Simulation summary

Lu<sub>3</sub>InO<sub>6</sub> (R-3) by DFT (r2SCAN) => ρ<sub>calc</sub> 8.89 g cm⁻³, decomposition energy (negative if stable) 18 meV atom⁻¹, cohesive energy (E<sub>coh</sub>) 6.58 eV per atom
InO(NO3) (P2/c) by r2SCAN+rVV10 => heat of formation -0.9 eV per atom
NaInSb<sub>4</sub> (F222) by r2SCAN+rVV10 => heat of formation -0.2 eV per atom
CuZnGePN<sub>4</sub> (I-4) by hybrid DFT (HSE06) => calculated E<sub>g</sub>^dir 3.32 eV, calculated electronic band gap E<sub>g</sub> with SOC included 2.59 eV, ρ<sub>calc</sub> 5.74 g cm⁻³, decomposition energy (negative if stable) 21 meV atom⁻¹
zinc-blende magnesium sulfide by hybrid DFT (HSE06) => calculated electronic band gap 4.5 eV
PbSnTe<sub>2</sub> (R-3m) by phonons at Γ and the response to a field (r2SCAN+rVV10) => effective PO phonon energy ħω_PO 15 meV
β-diniobium carbide by DFT (r2SCAN) => λ⟨ω²⟩ (r2SCAN, with any SOC correction) 362 meV², r2SCAN logarithmically averaged phonon energy ħω_log, with the spin-orbit coupling correction if any 23.8 meV
KBaHfTaO<sub>6</sub> (F-43m), temperature: 300, grain: 20 by Boltzmann equation in r2SCAN => κ<sub>l</sub>,avg (300 K, phonon BTE, r2SCAN) 9.48 W/m·K, smallest eigenvalue of the κ<sub>L</sub> tensor at room temperature (r2SCAN-BTE) 9.48 W/m·K, ratio of κ<sub>L</sub> in the most conductive direction to that in the least conductive at room temperature (Boltzmann transport, r²SCAN) 1.00, mean ratio of phonon line width to phonon frequency at room temperature (DFT-BTE, r2SCAN) 1.34 %, relative coherence contribution to the lattice thermal conductivity at room temperature (BTE, r2SCAN) 4.57 %, mean phonon thermal conductivity κ<sub>ph</sub> at room temperature and 20 nm grain size calculated with the r2SCAN functional 5.1 W/m·K
YAsO<sub>3</sub> (P4<sub>1</sub>2<sub>1</sub>2) by hybrid DFT (HSE06) => calculated E<sub>g</sub>^dir 4.39 eV, calculated electronic band gap E<sub>g</sub> with SOC included 4.37 eV
Cs<sub>3</sub>CuO<sub>3</sub> (P-1) by r2SCAN+U => K<sub>0</sub> 30 GPa
Mg<sub>4</sub>MnO<sub>5</sub> (R-3m), temperature: 300, grain: 20 by Boltzmann equation in r2SCAN+U (remark: without scattering by spins) => κ<sub>l</sub>,avg (300 K, phonon BTE, r2SCAN+U) 17.51 W/m·K, lattice thermal conductivity along the least conductive direction at room temperature (BTE, r2SCAN+U) 11.06 W/m·K, ratio of maximum to minimum directional lattice thermal conductivity at room temperature from the Boltzmann transport equation with r2SCAN+U 1.87, mean phonon thermal conductivity κ<sub>ph</sub> at room temperature and 20 nm grain size calculated using r2SCAN with a Hubbard U correction 8.5 W/m·K
Sr<sub>3</sub>W<sub>2</sub>O<sub>9</sub> (C2/c) by r2SCANh => magnetic moment per atom 0.0 μ_B/atom
Ag<sub>5</sub>Mn<sub>4</sub>Ga<sub>5</sub>CrTe<sub>15</sub> (Cm) by DFT (r2SCAN) => ρ<sub>calc</sub> 5.51 g cm⁻³, decomposition energy (negative if stable) 47 meV atom⁻¹, cohesive energy (E<sub>coh</sub>) 3.01 eV per atom
Sc<sub>2</sub>Tc<sub>3</sub>Ru (P6<sub>3</sub>/mmc) by linear response in r2SCAN => λ<sub>ep</sub> 1.13
TiNbS4 (P-3m1) by r2SCAN+rVV10 => spin polarization of the current (negative for minority spin) 0.00 %, RMS Fermi velocity v<sub>F</sub>,rms 4.22 10⁵ m/s, min. plasma freq. over all directions 0.54 eV, product of bulk resistivity and electron mean free path 23.8 10⁻¹⁶ Ω m², ρ<sub>0λ</sub> along the optimal transport axis 16.1 10⁻¹⁶ Ω m², resistivity × electron MFP, worst axis 701.8 10⁻¹⁶ Ω m²
CsLiMoO4 (F-43m) by DFT (r2SCAN) => average volume per atom 21 Å3/atom
Sr<sub>2</sub>PtAu (Fm-3m) by r2SCAN+rVV10 => spin polarization of the current (negative for minority spin) 0.00 %, RMS Fermi velocity v<sub>F</sub>,rms 7.32 10⁵ m/s, min. plasma freq. over all directions 5.30 eV, product of bulk resistivity and electron mean free path 14.1 10⁻¹⁶ Ω m², ρ<sub>0λ</sub> along the optimal transport axis 14.1 10⁻¹⁶ Ω m², resistivity × electron MFP, worst axis 14.1 10⁻¹⁶ Ω m²
ZnBe<sub>2</sub>O<sub>3</sub> (Imm2), temperature: 300 by DFT (r2SCAN) => lattice contribution to the thermal conductivity at room temperature, maximized over direction (Boltzmann equation, r2SCAN functional) 55.72 W/m·K, isotope-pure κ<sub>ph</sub> at room temperature, averaged over directions (BTE, r2SCAN) 45.98 W/m·K, 4ph scattering rate Γ<sub>4ph</sub> normalised by the total rate for heat-carrying modes at room temperature (BTE with r2SCAN force constants) 3.6 %, mean free path above which phonons carry half of the heat at room temperature (Boltzmann transport, r²SCAN) 152.7 nm, lattice contribution to the thermal conductivity along a at room temperature (Boltzmann transport, r2SCAN functional) 55.72 W/m·K, lattice thermal conductivity along the b axis at room temperature (BTE, r2SCAN) 36.96 W/m·K
TlCoTe<sub>2</sub> (P-3m1), (0001) surface by DFT (r2SCAN) => workfunction 3.2 eV
ZnB4N4 (P-3m1) by r2SCAN+rVV10 => minimum principal-axis plasma energy ħω_p,min 0.00 eV, ratio of the second-largest to the largest principal plasma energy 1, flat-surface solar absorptance 70 %, light transmittance τ<sub>v</sub> of a layer of thickness 10 nm under daylight illumination 91 %, plasmonic figure of merit −ε′/ε″ at 1550 nm 5.21, reflectivity at 1550 nm 64 %
HgZnSeS (R3m) by strained cells' levels (r2SCAN, without spin-orbit coupling) => valence-band deformation potential 2.9 eV
LiAgIn<sub>2</sub>Te<sub>4</sub> (Pc) by DFT (r2SCAN) => ρ<sub>calc</sub> 5.25 g cm⁻³, decomposition energy (negative if stable) 4 meV atom⁻¹, cohesive energy (E<sub>coh</sub>) 2.87 eV per atom
CaInSe<sub>2</sub> (Fd-3m), (211) surface by r2SCAN+rVV10 => E<sub>surf</sub> 0.4 J m⁻²
HfNb<sub>2</sub>O<sub>7</sub> (C2/c) by HSE06, of the electrons alone, at long wavelengths => optical anisotropy Δn 0.125, optical refractive index 2.171
ruthenium tetroxide (RuO<sub>4</sub>) (C2/c) by HSE06 with spin-orbit coupling => HSE06 spin splitting at the conduction band minimum 0.000 meV, energy gap E<sub>g</sub> from the HSE06 hybrid functional with spin–orbit interaction 3.51 eV, VB-edge spin splitting Δ<sub>v</sub> from HSE06 0.000 meV, linear spin-splitting coefficient at the valence band maximum (HSE06) 0.00 eV Å, coefficient of the k-linear term in the conduction-band-edge spin splitting calculated with HSE06 0.00 eV Å, HSE06 lowest direct band gap minus fundamental band gap, both including spin–orbit coupling 0.06 eV
NiPd<sub>3</sub>Cu<sub>4</sub> (Im-3m) by DFT (r2SCAN) => ρ<sub>calc</sub> 10.25 g cm⁻³, decomposition energy (negative if stable) 71 meV atom⁻¹, cohesive energy (E<sub>coh</sub>) 4.10 eV per atom, electronic density of states at the Fermi level N(E<sub>F</sub>) 0.46 per eV per atom
MgIr<sub>2</sub>P<sub>2</sub> (P3<sub>2</sub>21) by DFT (PBEsol) => magnetic moment per atom 0.0 μ_B/atom
HfSn3S6 (R3m) by r2SCAN+rVV10, from the optical spectrum => Drude plasma frequency 2.98 eV
hafnium carbodiimide (Hf(CN<sub>2</sub>)<sub>2</sub>) (P2<sub>1</sub>/c) by hybrid DFT (HSE06) => calculated E<sub>g</sub>^dir 3.05 eV
MgZnS<sub>2</sub> (P-4m2), temperature: 300 by DFT (r2SCAN) => lattice contribution to the thermal conductivity at room temperature, maximized over direction (Boltzmann equation, r2SCAN functional) 18.83 W/m·K, isotope-pure κ<sub>ph</sub> at room temperature, averaged over directions (BTE, r2SCAN) 18.53 W/m·K, 4ph scattering rate Γ<sub>4ph</sub> normalised by the total rate for heat-carrying modes at room temperature (BTE with r2SCAN force constants) 9.2 %, mean free path above which phonons carry half of the heat at room temperature (Boltzmann transport, r²SCAN) 98.6 nm, lattice contribution to the thermal conductivity along a at room temperature (Boltzmann transport, r2SCAN functional) 18.83 W/m·K, lattice thermal conductivity along the b axis at room temperature (BTE, r2SCAN) 18.83 W/m·K
half-Heusler ZrNiGe (F-43m) by DFT (r2SCAN) => ρ<sub>calc</sub> 7.36 g cm⁻³, decomposition energy (negative if stable) -96 meV atom⁻¹, cohesive energy (E<sub>coh</sub>) 5.60 eV per atom
Sc<sub>2</sub>Sn<sub>3</sub>Te<sub>6</sub> (C2/m) by r2SCAN+rVV10 => average volume per atom 32 Å3/atom